{"compound": "a Ga vacancy near the interface of Al2O3 on Ga-terminated GaAs(001)", "system": "9.0 Å into the GaAs from interface 2, the lower cation-terminated (001) face of GaAs against Al2O3, at a site bonded to 4 As", "method": "HSE06 hybrid DFT", "remark": "one site in one model; shallow levels aren't counted; the defect moves or rebonds away from this site", "stable charge state at the VBM of GaAs [e]": 1, "thermodynamically stable charge state at E_F = E_CBM in GaAs [e]": -3}